First-principles data

With r2SCAN on HSE06 geometries, we obtain for a Nb(Hf)-Y(Hf) pair in monoclinic HfO₂ (charge +1, spin 1/2, about C1 symmetry, nucleus: Nb with 7 O at 1.88 to 2.24 Å, part of the defect, 3.71 Å from the atom with the most spin) (remark: transition-metal guests' couplings missed their lab check; in a test radical the isotropic part was over 25% off the all-electron value) an isotropic ⁹³Nb hyperfine coupling a of -2.07 MHz and an axial ⁹³Nb hyperfine coupling b (A∥ = a + 2b) of 0.27 MHz.
With PBEsol on r2SCAN geometries, we obtain for one impact of a neutral 25 eV Ne atom on Si(100)-(2×1), with one F on each dimer atom (incident along the normal, aimed at a point 0.1 Å from the highest Si atom, on a line that passes 0.59 Å from F 1.5 Å above the top and 0.10 Å from Si at the top, slab at 0 K) (remark: not checked against measurements; one trajectory, not a mean) a lasting energy change (of the relaxed slab and whatever left it, at rest, over the untouched slab and the free projectile) of 2.94 eV.
With r2SCAN+rVV10, we obtain for a loss peak (mostly the O-H stretch of weakly hydrogen-bonded OH bonded to Si; the higher in wavenumber of 2 such) in the infrared difference spectrum (after less before, reacting groups only, field normal to the surface, 20 cm-1 line width) of the step Ru(chd)(CO)3 → Ru(chd)(CO)2* + CO (chd = 1,3-cyclohexadiene) on α-cristobalite SiO₂(101) with a single-silanol density of 4.9 nm⁻² (simulation cell of 1.6 nm²) (remark: not checked against measurements; the product may have lower forms) an infrared intensity lost (per cell, as that of one line of the same height) of 4.2 km/mol.
With ωB97X-D3(BJ), we obtain for the gas-phase insertion MoCp2Cl2 + SiCl2 → Mo(SiCl3)Cp2Cl a Mo-Cl distance (broken bond, in the product) of 3.90 Å, a Mo-Cl Mayer bond order (broken bond, in the product) of 0.03, a Mo-Si distance (new bond in the product) of 2.48 Å, a Mo-Si Mayer bond order (new bond in the product) of 0.85, a Si-Cl distance (new bond in the product) of 2.07 Å and a Si-Cl Mayer bond order (new bond in the product) of 1.13.
Calculations on a primary knock-on arsenic atom in cubic AlAs (F4̄3m) (struck atom bonded to 4 Al, 18.8 eV transferred, single event, 144 atoms per cell, 0 K, initial momentum along [0.32 -0.48 1], 26° off the direction to a bonded atom, Al lying 2.2 Å downrange at a lateral offset of 1.1 Å) with r²SCAN (remark: not checked against measurements) yield an energy stored in the relaxed damage of 5.43 eV.
Calculations on the reaction O-H* + Sn(iPr)(NMe2)3 → O-Sn(iPr)(NMe2)2* + HNMe2 (first ligand exchange) on hydroxylated rutile SnO₂(110) (4.7 terminal OH nm⁻², 4.7 bridging OH nm⁻²) (surface supercell of 1.29 nm²) with HSE06-D3(BJ)//r2SCAN+rVV10 (remark: not checked against measurements; other bonds change too; sensitive to the slab's thickness) yield a reaction energy (from the separated reactants to the separated products) of -1.19 eV, a reaction energy (from the separated reactants to the adsorbed products, before desorption) of -1.69 eV and a desorption energy of the gaseous product of 0.50 eV.
With PBEsol, we obtain for randomly distributed Sn_Si substitutional defects in orthorhombic NiSi (Pnma) (6% of Si sites, equivalent to 3.1 per 100 total lattice sites) a shortest distance from Sn to the nearest Sn of 2.92 Å, a shortest distance from Sn to the nearest Si of 2.68 Å, a shortest distance from Sn to the nearest Ni of 2.39 Å, a shortest distance from Si to the nearest Si of 2.57 Å, a shortest distance from Si to the nearest Ni of 2.21 Å and a shortest distance from Ni to the nearest Ni of 2.48 Å.
With rev-vdW-DF2, we obtain for Mo(acac)3 adsorbed on Mo(110) precovered with 6.8 NH per nm² (1.75 nm² cell, acac: acetylacetonate) (remark: this method missed its lab check on clean surfaces) an adsorption energy (negative if bound) of -4.25 eV and a change in adsorption energy from the clean surface (positive if weaker) of 2.58 eV.